DFT results

a-SiO₂ (4.1 OH/nm²), tricarbonyl(2,3-dimethylbutadiene)ruthenium adsorbed on a full inhibitor layer of (dimethylamino)trimethylsilane (bound by SiMe3(NMe2) + H* → SiC3H9* + C2H7N; 2.8 per nm²), less one molecule per cell,, lateral cell area 1.45 nm², under 10 Pa of gas by transition-state theory on r²SCAN+rVV10 (remark: not checked against measurements; one patch of a glass that a learned potential made; the slab has a lower form; with estimated vibrations) -> log10(θ) at adsorption-desorption equilibrium for the intact molecule, 250 °C, reactions ignored -9.1